DFT results

In experiments on GeO2 (P42/mnm), the formation enthalpy is -580.2 kJ/mol, or -2.0045 eV/atom (crII, 298.15 K).
Task: estimate the DFT-PBEsol result for rutile GeO2 (space group P42/mnm).
Answer: enthalpy of formation -1.75 eV/atom

Task: estimate the DFT-PBEsol result for In₂GaAlP₄ (space group #8).
Answer: enthalpy of formation -0.34 eV/atom

Q: What does DFT-PBEsol give for Ga₂AlNAs₂ (space group #44)?
A: The enthalpy of formation is -0.31 eV/atom.

Task: estimate the DFT-r2SCAN result for KNa₂TaNb₂O₉ (space group #6).
Answer: enthalpy of formation -2.83 eV/atom

Task: estimate the PBE+D3 result for InGaS₂ (space group #160) (remark: doubtful: it includes the strain energy of another functional's geometry).
Answer: enthalpy of formation -0.63 eV/atom

Experiment gives Ta2O5 (phase not stated) a formation enthalpy of -2031.8 kJ/mol.
Q: What does DFT (LDA) give for Ta₂O₅ (space group #55)?
A: The enthalpy of formation is -3.01 eV/atom.

Task: estimate the SevenNet-l3i5 (machine-learned potential) result for K₃Cl₂Br (space group #71).
Answer: enthalpy of formation -1.95 eV/atom

Q: What does rev-vdW-DF2 give for Mo₃ReS₅Se₃ (space group #6)?
A: The enthalpy of formation is -0.74 eV/atom.

Q: What does MACE-MPA-0+D3(BJ) (machine-learned potential) give for Al₆Sb₅P (space group #8)?
A: The enthalpy of formation is -0.14 eV/atom.

Q: What does PET-OMat-S (machine-learned potential) give for WMoN₂ (space group #156)?
A: The enthalpy of formation is -0.39 eV/atom.

In the lab, CdSe (P63mc) shows a formation enthalpy of -142.6 kJ/mol (α, 298.15 K, Knudsen/torsion effusion).
Q: What does DFT-r2SCAN give for hexagonal CdSe?
A: The enthalpy of formation is -0.76 eV/atom.

Q: What does PBE+D3(BJ) give for Li2AgF5 (space group Cmcm) (remark: doubtful: it relaxed to a cell whose proportions differ from the given one's by over 8%)?
A: The enthalpy of formation is -2.12 eV/atom.

Task: estimate the PET-MAD-S 1.6 (machine-learned potential) result for HfScW₂VMo (space group #8).
Answer: enthalpy of formation -0.07 eV/atom

Task: estimate the r²SCAN+D3(BJ) result for BaZnOS (space group Cmcm).
Answer: enthalpy of formation -2.12 eV/atom

Q: What does DFT-PBEsol give for TiFeSb (space group F-43m)?
A: The enthalpy of formation is -0.42 eV/atom.

Task: estimate the DFT-PBE result for a sheet of Pt₂S₂SeTe (space group #156) (1 monolayer) (remark: doubtful: it includes the strain energy of another functional's geometry).
Answer: enthalpy of formation -0.28 eV/atom

Q: What does PET-OMat-S (machine-learned potential) give for AlIn₂As₃ (space group #36)?
A: The enthalpy of formation is -0.31 eV/atom.

Task: estimate the DFT-PBE result for Cs₂PtC₂ (space group #164).
Answer: enthalpy of formation -0.14 eV/atom

Q: What does DFT-PBEsol give for BaSr3F8 (space group C2/m)?
A: The enthalpy of formation is -3.91 eV/atom.

Task: estimate the DFT-PBEsol result for IrPt₂NiAl₄ (space group #25).
Answer: enthalpy of formation -0.86 eV/atom

Task: estimate the DFT-r2SCAN result for Cs₃Mg₃Br₅Cl₄ (space group #2).
Answer: enthalpy of formation -2.11 eV/atom

Task: estimate the MACE-MPA-0 (machine-learned potential) result for BiSbP₂O₁₀ (space group #2).
Answer: enthalpy of formation -1.79 eV/atom

Task: estimate the PET-OMat-S (machine-learned potential) result for TiTaAl4 (space group P2/m).
Answer: enthalpy of formation -0.34 eV/atom

Task: estimate the DFT-PBEsol result for MgCd₂ZnTe₄ (space group #82).
Answer: enthalpy of formation -0.49 eV/atom